Computed values

[DFT (r2SCAN)] indium(III) phosphide (InP), N–Mg complex (NP–MgIn), charge -1, C3v symmetry, local vibrational mode: the 2nd highest of 4, 2-fold degenerate: wave number within the harmonic approximation = 453 1/cm, vibrational wavenumber in the harmonic approximation using a cell with 64 sites and a single k point = 454 1/cm, localised-mode wavenumber in the harmonic approximation for ¹⁵N rather than ¹⁴N on the defect's N site = 438 1/cm